[HSE06] α-quartz germanium dioxide [P3_121], pair made of the hydrogen interstitial and the hydrogen interstitial, charge +1, spin 1/2, about C1 symmetry, nucleus: Ge with 4 O at 1.74 to 2.19 Å, with the most spin (remark: this charge is never the stable one): quadrupole coupling eQVzz/h of ⁷³Ge = -63.5 MHz, field-gradient asymmetry η = 0.61, net spin on the atom (in its Voronoi cell) = 0.471 electrons, net s spin on the atom (in its PAW sphere) = 0.248 electrons, net p spin on the atom (in its PAW sphere) = 0.120 electrons, net d spin on the atom (in its PAW sphere) = 0.010 electrons